{"compound": "t-HfO₂:Y (P42/nmc) with 6.25% Y on the cation sublattice and 1.56% charge-compensating V_O on the O sublattice", "system": "epitaxially strained to the (111) plane of the polar phase at -1% biaxial strain, in its own lowest-energy orientation, single Hf₃₀Y₂O₆₃ SQS", "method": "HSE06 on r2SCAN+rVV10 geometries", "remark": "not checked against measurements; the tetragonal cell is distorted, and is tetragonal only on average", "HOMO offset relative to the polar Pca2_1 film, with levels aligned at the anions [eV]": -0.09, "anion-aligned conduction band edge, with the polar Pca21 film's conduction band edge as zero [eV]": 1.17}
{"compound": "polar orthorhombic Hf₀.₅Zr₀.₅O₂ (space group Pca2_1) with 6.25% of the cations replaced by Y and 6.25% by Ta", "system": "epitaxially strained to the (001) plane of the polar phase at -2% biaxial strain, in its own lowest-energy orientation, single Hf₁₄Zr₁₄Y₂Ta₂O₆₄ SQS", "method": "HSE06 on r2SCAN+rVV10 geometries", "remark": "not checked against measurements", "HOMO offset relative to the polar Pca2_1 film, with levels aligned at the anions [eV]": -0.05, "anion-aligned conduction band edge, with the polar Pca21 film's conduction band edge as zero [eV]": -0.07}
{"compound": "polar orthorhombic (Pca21) HfO₂ with Y on 12.5% of the cation sites and compensating vacancies on 3.12% of the O sites", "system": "epitaxially strained to the (111) plane of the polar phase at -2% biaxial strain, in its own lowest-energy orientation, single Hf₂₈Y₄O₆₂ SQS", "method": "HSE06 on r2SCAN+rVV10 geometries", "remark": "not checked against measurements", "HOMO offset relative to the polar Pca2_1 film, with levels aligned at the anions [eV]": 0.00, "anion-aligned conduction band edge, with the polar Pca21 film's conduction band edge as zero [eV]": 0.00}
{"compound": "P42/nmc tetragonal Hf₀.₅Zr₀.₅O₂ containing 12.5% titanium on the metal sites", "system": "epitaxially strained to the (001) plane of the polar phase at 0% biaxial strain, in its own lowest-energy orientation, single Hf₁₄Zr₁₄Ti₄O₆₄ SQS", "method": "HSE06 on r2SCAN+rVV10 geometries", "remark": "not checked against measurements; the tetragonal cell is distorted, and is tetragonal only on average", "HOMO offset relative to the polar Pca2_1 film, with levels aligned at the anions [eV]": -0.13, "anion-aligned conduction band edge, with the polar Pca21 film's conduction band edge as zero [eV]": 0.28}
{"compound": "polar orthorhombic (Pca21) ZrO₂ with Gd on 12.5% of the cation sites and compensating vacancies on 3.12% of the O sites", "system": "epitaxially strained to the (001) plane of the polar phase at +2% biaxial strain, in its own lowest-energy orientation, single Zr₂₈Gd₄O₆₂ SQS", "method": "HSE06 on r2SCAN+rVV10 geometries", "remark": "not checked against measurements; a more distorted form of the stress-free polar phase is lower; 4f levels left out", "HOMO offset relative to the polar Pca2_1 film, with levels aligned at the anions [eV]": -0.02, "anion-aligned conduction band edge, with the polar Pca21 film's conduction band edge as zero [eV]": 0.04}
{"compound": "polar orthorhombic (Pca21) ZrO₂ with Nd on 6.25% of the cation sites and compensating vacancies on 1.56% of the O sites", "system": "epitaxially strained to the (111) plane of the polar phase at 0% biaxial strain, in its own lowest-energy orientation, single Zr₃₀Nd₂O₆₃ SQS", "method": "HSE06 on r2SCAN+rVV10 geometries", "remark": "not checked against measurements; 4f levels left out", "HOMO offset relative to the polar Pca2_1 film, with levels aligned at the anions [eV]": 0.00, "anion-aligned conduction band edge, with the polar Pca21 film's conduction band edge as zero [eV]": 0.00}
{"compound": "t-HfO₂:Sr (P42/nmc) with 6.25% Sr on the cation sublattice and 3.12% charge-compensating V_O on the O sublattice", "system": "epitaxially strained to the (001) plane of the polar phase at 0% biaxial strain, in its own lowest-energy orientation, single Hf₃₀Sr₂O₆₂ SQS", "method": "HSE06 on r2SCAN+rVV10 geometries", "remark": "not checked against measurements; the tetragonal cell is distorted, and is tetragonal only on average", "HOMO offset relative to the polar Pca2_1 film, with levels aligned at the anions [eV]": 0.04, "anion-aligned conduction band edge, with the polar Pca21 film's conduction band edge as zero [eV]": 0.66}
{"compound": "polar orthorhombic (Pca21) HfO₂ with La on 6.25% of the cation sites and compensating vacancies on 1.56% of the O sites", "system": "epitaxially strained to the (001) plane of the polar phase at -3% biaxial strain, in its own lowest-energy orientation, single Hf₃₀La₂O₆₃ SQS", "method": "HSE06 on r2SCAN+rVV10 geometries", "remark": "not checked against measurements", "HOMO offset relative to the polar Pca2_1 film, with levels aligned at the anions [eV]": -0.11, "anion-aligned conduction band edge, with the polar Pca21 film's conduction band edge as zero [eV]": -0.23}
{"compound": "Zn-doped monoclinic Hf₀.₅Zr₀.₅O₂ (P21/c) with Zn on 3.12% of cation sites and charge-compensating vacancies on 1.56% of O sites", "system": "epitaxially strained to the (001) plane of the polar phase at -2% biaxial strain, in its own lowest-energy orientation, single Zr₁₆Hf₁₅ZnO₆₃ SQS", "method": "HSE06 on r2SCAN+rVV10 geometries", "remark": "not checked against measurements", "HOMO offset relative to the polar Pca2_1 film, with levels aligned at the anions [eV]": -0.07, "anion-aligned conduction band edge, with the polar Pca21 film's conduction band edge as zero [eV]": 0.06}
{"compound": "t-ZrO₂:Zn (P42/nmc) with 3.12% Zn on the cation sublattice and 1.56% charge-compensating V_O on the O sublattice", "system": "epitaxially strained to the (111) plane of the polar phase at -2% biaxial strain, in its own lowest-energy orientation, single Zr₃₁ZnO₆₃ SQS", "method": "HSE06 on r2SCAN+rVV10 geometries", "remark": "not checked against measurements", "HOMO offset relative to the polar Pca2_1 film, with levels aligned at the anions [eV]": -0.18, "anion-aligned conduction band edge, with the polar Pca21 film's conduction band edge as zero [eV]": 0.34}
{"compound": "antipolar orthorhombic Pbca ZrO₂ with a tin cation fraction of 6.25%", "system": "epitaxially strained to the (001) plane of the polar phase at -2% biaxial strain, in its own lowest-energy orientation, single Zr₃₀Sn₂O₆₄ SQS", "method": "HSE06 on r2SCAN+rVV10 geometries", "remark": "not checked against measurements", "HOMO offset relative to the polar Pca2_1 film, with levels aligned at the anions [eV]": -0.11, "anion-aligned conduction band edge, with the polar Pca21 film's conduction band edge as zero [eV]": -0.26}
{"compound": "tetragonal (P42/nmc) ZrO2 with N on 3.12% of the anion sites and compensating vacancies on 1.56% of the O sites", "system": "clamped to the polar phase's (111) plane at -2% biaxial strain, in its own lowest orientation, Zr32O61N2 cell", "method": "HSE06 on r2SCAN+rVV10 geometries", "remark": "not checked against measurements", "HOMO offset relative to the polar Pca2_1 film, with levels aligned at the anions [eV]": 0.26, "anion-aligned conduction band edge, with the polar Pca21 film's conduction band edge as zero [eV]": 0.48}
{"compound": "tetragonal (P42/nmc) ZrO2 with Ca on 6.25% of the cation sites and compensating vacancies on 3.12% of the O sites", "system": "clamped to the polar phase's (111) plane at 0% biaxial strain, in its own lowest orientation, one quasi-random Zr30Ca2O62 cell", "method": "HSE06 on r2SCAN+rVV10 geometries", "remark": "not checked against measurements; the polar phase is strongly distorted", "HOMO offset relative to the polar Pca2_1 film, with levels aligned at the anions [eV]": -0.11, "anion-aligned conduction band edge, with the polar Pca21 film's conduction band edge as zero [eV]": 0.12}
{"compound": "polar orthorhombic (Pca21) HfO₂ with Gd on 12.5% of the cation sites and compensating vacancies on 3.12% of the O sites", "system": "epitaxially strained to the (001) plane of the polar phase at 0% biaxial strain, in its own lowest-energy orientation, single Hf₂₈Gd₄O₆₂ SQS", "method": "HSE06 on r2SCAN+rVV10 geometries", "remark": "not checked against measurements; 4f levels left out", "HOMO offset relative to the polar Pca2_1 film, with levels aligned at the anions [eV]": 0.00, "anion-aligned conduction band edge, with the polar Pca21 film's conduction band edge as zero [eV]": 0.00}
{"compound": "antipolar Pbca phase of ZrO₂ with In substituted on 6.25% of the cation sites and 1.56% of the O sites vacant for charge compensation", "system": "epitaxially strained to the (001) plane of the polar phase at -2% biaxial strain, in its own lowest-energy orientation, single Zr₃₀In₂O₆₃ SQS", "method": "HSE06 on r2SCAN+rVV10 geometries", "remark": "not checked against measurements", "HOMO offset relative to the polar Pca2_1 film, with levels aligned at the anions [eV]": -0.15, "anion-aligned conduction band edge, with the polar Pca21 film's conduction band edge as zero [eV]": -0.14}
{"compound": "antipolar Pbca phase of HfO₂ with Sc substituted on 12.5% of the cation sites and 3.12% of the O sites vacant for charge compensation", "system": "epitaxially strained to the (111) plane of the polar phase at 0% biaxial strain, in its own lowest-energy orientation, single Hf₂₈Sc₄O₆₂ SQS", "method": "HSE06 on r2SCAN+rVV10 geometries", "remark": "not checked against measurements", "HOMO offset relative to the polar Pca2_1 film, with levels aligned at the anions [eV]": -0.11, "anion-aligned conduction band edge, with the polar Pca21 film's conduction band edge as zero [eV]": -0.15}
{"compound": "polar orthorhombic (Pca21) ZrO2 with Lu on 6.25% of the cation sites and compensating vacancies on 1.56% of the O sites", "system": "clamped to the polar phase's (001) plane at -2% biaxial strain, in its own lowest orientation, one quasi-random Zr30Lu2O63 cell", "method": "HSE06 on r2SCAN+rVV10 geometries", "remark": "not checked against measurements", "HOMO offset relative to the polar Pca2_1 film, with levels aligned at the anions [eV]": -0.08, "anion-aligned conduction band edge, with the polar Pca21 film's conduction band edge as zero [eV]": -0.04}
{"compound": "antipolar Pbca phase of HfO₂ with Er substituted on 6.25% of the cation sites and 1.56% of the O sites vacant for charge compensation", "system": "epitaxially strained to the (111) plane of the polar phase at -2% biaxial strain, in its own lowest-energy orientation, single Hf₃₀Er₂O₆₃ SQS", "method": "HSE06 on r2SCAN+rVV10 geometries", "remark": "not checked against measurements; 4f levels left out", "HOMO offset relative to the polar Pca2_1 film, with levels aligned at the anions [eV]": -0.16, "anion-aligned conduction band edge, with the polar Pca21 film's conduction band edge as zero [eV]": 0.43}